Calculated properties

amorphous Si46N32C26H28 (SiCN:H, [H] = 21 at.%), one N2 molecule, at one cell's lowest site, centred 2.18 Å from the nearest atom of the undisturbed glass, closest contact N to H 2.21 Å | r2SCAN on r2SCAN+rVV10 geometries (remark: not checked against measurements; the glass is a bond-switching model; for the intact gas, which may also react with the glass) | solution energy (from the free gas, negative if bound): 0.48 eV
NiSi (Pnma), Mn in an interstitial position | r²SCAN (remark: not checked against measurements; it pushes an atom of Ni off its site) | solution energy (against bulk Mn): 1.35 eV